Computed values

Q: What does HSE06 hybrid DFT give for B7PSb6 (I-4m2, no. 119)?
A: The theoretical energy gap is 0.67 eV.

Q: What does r2SCAN meta-GGA give for LaLu3O6 (R3, no. 146) (remark: without LO-TO splitting)?
A: The highest-frequency Γ mode without LO–TO splitting is 620 1/cm.

Q: What does HSE06 hybrid DFT give for Sr2ScAgO4 (P4/mmm)?
A: The theoretical minimum direct band gap is 3.293 eV.

Task: estimate the MACE-MPA-0 (machine-learned potential) result for ZrCu3S4 (P-43m, no. 215).
Answer: atomic volume 21.6 Å3/atom

Task: estimate the PET-MAD-S 1.6 (machine-learned potential) result for Ba2LaNbO6 (C2/m, no. 12) (uniaxial strain ε = -1% along [100]).
Answer: wavenumber of the lowest-lying optical phonon at the Brillouin zone centre (negative if imaginary) 48.97 1/cm

Q: What does PET-OMAD-S+D3(BJ) (machine-learned potential) give for Hf3GeO8 (P-43m)?
A: The orientation-averaged phonon thermal conductivity at 300 K is 7.431 W/m·K and the isotropic average of the lattice thermal conductivity tensor at 300 K in the absence of isotopic disorder is 7.458 W/m·K.

Task: estimate the GGA-PBEsol result for magnesium acetylide (P42/mnm, no. 136) (biaxially strained by +1.6% in the (110) plane, cell otherwise fixed).
Answer: strain energy 3.577 meV/atom and mean in-plane normal stress in the tension-positive convention 3.056 GPa

Q: What does AM05 give for LiZn2GaCd (I-4m2, no. 119)?
A: The theoretical energy gap is 0.00 eV.

Q: What does r2SCAN-L give for Be4TeSe3 (Amm2)?
A: The formation energy per atom is -0.68 eV atom⁻¹.

Task: estimate the SevenNet-l3i5 (machine-learned potential) result for ZrTaO4F (P2221).
Answer: atomic volume 13.7 Å3/atom

Task: estimate the r2SCAN+D3(BJ)-ATM result for HfZr2 (P6/mmm, no. 191).
Answer: near-Fermi-level density of states (DOS, window half-width ≈ 0.2 eV) 0.703 states/eV per atom and average Fermi velocity 3.833 10⁵ m/s

Task: estimate the AM05 result for LaSbO3 (R3m, no. 160).
Answer: theoretical energy gap 3.62 eV